Calculated properties

crystal; symmetry; case; method; remark; net moment [μB per atom]; observed
tetragonal Fe3GaCd2; P4/mmm, No. 123; -; DFT-LDA; doubtful: it relaxed to a cell whose proportions differ from the given one's by over 8%; 0.96; -
monoclinic CaTiF5; C2/m, No. 12; constrained to the CaCrF5 lattice; r2SCAN meta-GGA; -; 0.00; -
Mn3Pt4Ni4; Immm; -; GGA-PBEsol; not the ground state; 1.05; -
oxyvanite (trivanadium pentoxide); -; under an applied pressure of 2.5 GPa; GAM; -; 0.62; -
tetragonal Zr2FeCo; P4/mmm, No. 123; -; rMS-RPBEl; -; 0.31; -
trigonal LaDyCu2Si2; P-3m1, No. 164; -; r2SCAN meta-GGA; -; 0.79; -
monoclinic Pd4CoIr7; C2, No. 5; -; DFT-LDA; -; 0.19; -
copper(II) aluminate spinel; -; +1% [001] uniaxial strain, lateral dimensions fixed; r2SCAN meta-GGA; -; 0.14; -
tetragonal Ti4MnAu3; P4/mmm, No. 123; constrained to the Ti4MnCu3 lattice; HSE06 hybrid DFT; -; 0.31; -
MnS2; R-3m; -; rev-vdW-DF2; -; 0.94; -
rhodochrosite (MnCO3); R-3c; -2% uniaxial strain along [0001]; mBJ; -; 0.00; -
rhombohedral CsCrTe2; R3m, No. 160; (0001) biaxial strain, ε = -0.5%; r2SCAN meta-GGA; -; 0.75; -
nickel; -; -; BLYP; -; 0.59; saturation moment per atom = 0.6 μB (bulk)
tetragonal Sr2LaMn2O7; I4mm, No. 107; ↑↓↑↓ spin stacking of (100) planes; r2SCAN meta-GGA; -; 0.00; -
cubic Ti8V3CrIr4; Pm-3m, No. 221; -; GGA-PBEsol; -; 0.25; -
MnIn12; Im-3; -; MS-PBEl; -; 0.31; -
Pd3Ni3Cd2; Pmmm; -; GGA-PBEsol; -; 0.23; -
WV3O8; Cmmm; -; DFT-LDA; -; 0.40; -
tetragonal MnAgIn2Te4; I-42m, No. 121; (001) biaxial strain, ε = +1.5%; GGA-PBEsol; -; 0.52; -
tetragonal LuRh2Ni; P4/mmm, No. 123; constrained to the LuPt2Ni lattice; DFT-LDA; -; 0.00; -
MnSn2; I4/mcm; -; v2-sregTM; -; 0.72; -
Mn6GaGe; P4/mmm; -; TM; -; 0.38; -
K2MnFeC6N6; Fm-3m; -; DFT-LDA; -; 0.31; -
MnFe2Si3; Cmmm; -; GGA-PBEsol; -; 0.67; -